Computed values

| Crystal | System | Method | Remark | Rate of change of the formation energy with uniaxial-stress tensile strain along [100], highest value over orientations [meV/%] |
|---|---|---|---|---|
| L12 scandium trialuminide | Al-site Co (Co_{Al}) | DFT-PBEsol | not checked against measurements | 40 |